{"formula": "O at an interstitial site in a-InGaZnO₄", "case": "at a site where it rests at charge 0 as a peroxide ion, with O bonded to In at 2.22 Å, and O bonded to Ga at 1.92 Å, Ga at 2.08 Å, In at 2.39 Å, Fermi level at the conduction band minimum, against ½O2", "xc": "HSE06", "remark": "a learned potential made the glass; not checked against measurements, and a related check on crystals missed; a single hole may be bound too weakly; one site in one model; includes a lasting rearrangement of the glass", "charged-state formation energy (q = -1) [eV]": 0.27}